Computed values

Within ωB97M-V//PBE0-D3(BJ), the gas-phase reaction WO(NEtMe)4 → WO(NEtMe)3 + NEtMe (remark: not checked against measurements) is found to have a BDE at 298 K of 225.9 kJ mol⁻¹, a ΔG_rxn at 298 K and 1 bar of 152 kJ mol⁻¹, a ΔG_rxn at 500 K and 1 bar of 102 kJ mol⁻¹ and a ΔG_rxn at 700 K and 1 bar of 54 kJ mol⁻¹. the gas-phase reaction WF6 → WF5 + F was studied in CCSD(T)//PBE0-D3(BJ), where its BDE at 298 K equals 492.6 kJ mol⁻¹. the gas-phase reaction Ba(Me-amd)2 → Ba(Me-amd) + Me-amd (Me-amd: N,N'-dimethylacetamidinato) was studied in r2SCAN-D4//PBE0-D3(BJ) (remark: not checked against measurements), where its BDE at 298 K equals 350.4 kJ mol⁻¹. Within PBE0-D3(BJ), the gas-phase reaction SiH2(C2H4) → SiH2 + C2H4 (remark: not checked against measurements) is found to have a BDE at 298 K of 218.3 kJ mol⁻¹ and an entropy change of the reaction at 298 K and 1 bar of 160 J/(mol K).